chalcopyrite BeSiAs₂ [I4̄2d]; evGW0@r²SCAN; calculated band gap 1.69 eV
RhCu [Amm2]; hybrid DFT (HSE06); calculated band gap 0.00 eV
GeSiCSn [P3m1]; LAK; calculated band gap 0.00 eV
Mg₂CdZnSe₄ [Cm], +0.8% biaxial strain parallel to (001); hybrid DFT (HSE06); calculated band gap 2.60 eV